Computed values

With HSEsol, we obtain for orthorhombic O5Sn3Ti in Pmc21, #26 a calculated least direct gap of 2.29 eV, a density of 5.98 g/cm³ and an energy above competing phases of 95 meV/atom.
Calculations on orthorhombic Al2N4Sr3 in Pnna, #52 with HSE06 yield a calculated least direct gap of 3.09 eV and a calculated band gap with spin-orbit coupling of 3.02 eV.
With HSE06, we obtain for Mg6SnO8 in Fm-3m a calculated least direct gap of 5.61 eV, a density of 4.20 g/cm³ and an energy above competing phases of 64 meV/atom.
With HSE06, we obtain for hexagonal H3S3Tb in P63/m, #176 (remark: 4f levels left out) a calculated least direct gap of 3.16 eV and a calculated band gap with spin-orbit coupling of 3.14 eV.
With HSE06, we obtain for orthorhombic BaScTe4Y in Pnma, #62 a calculated least direct gap of 1.30 eV.
Calculations on Er2OS2 in P21/c with HSE06 (remark: 4f levels left out) yield a calculated least direct gap of 3.72 eV.
With HSE06, we obtain for CsCuHfSe2S in Cmcm a calculated least direct gap of 1.43 eV and a density of 6.07 g/cm³.
With HSE06, we obtain for rhombohedral Ba2BiHoO6 in R-3, #148 (remark: 4f levels left out) a calculated least direct gap of 3.79 eV and a calculated band gap with spin-orbit coupling of 3.74 eV.
Calculations on orthorhombic Al2BeN4Sn in Pmn21, #31 with r2SCAN yield a calculated least direct gap of 3.07 eV.
Calculations on Al2MnO4 spinel with r2SCAN+U yield a calculated least direct gap of 3.69 eV.
With HSE06, we obtain for orthorhombic Bi2O3 in Pbcn, #60 a calculated least direct gap of 3.09 eV. Experiment gives Bi2O3 (β, tetragonal, P-421c) a band gap of 2.58 eV.
Calculations on triclinic F8NbNi in P-1, #2 with HSE06 yield a calculated least direct gap of 2.05 eV and a calculated band gap with spin-orbit coupling of 1.95 eV.
Calculations on tetragonal Bi2CuO4 in P4/ncc, #130 with HSE06 yield a calculated least direct gap of 3.26 eV.
With HSE06, we obtain for CuAu-ordered Ga0.5Al0.5As in P-4m2, #115 a calculated least direct gap of 1.88 eV, a calculated band gap with spin-orbit coupling of 1.71 eV, a density of 4.46 g/cm³ and an energy above competing phases of 4 meV/atom.
Calculations on orthorhombic Cs3NbTe4 in Pnma, #62 with HSE06 yield a calculated least direct gap of 2.13 eV, a calculated band gap with spin-orbit coupling of 2.04 eV, a density of 4.27 g/cm³ and an energy above competing phases of -63 meV/atom.
Calculations on tetragonal BLiSe2 in P-4m2, #115 with HSE06 yield a calculated least direct gap of 2.13 eV.